When an O atom (bonded to 1 Ga and 2 Zn at 1.77 to 1.96 Å) in low-density amorphous structure of InGaZnO4 at 4.75 grams per cubic centimetre (pristine structure from quench run 7) is calculated with LAK on r²SCAN geometries (remark: such values missed their lab check; a learned potential made the glass), the oxygen-17 quadrupolar coupling C_Q is -4.09 MHz.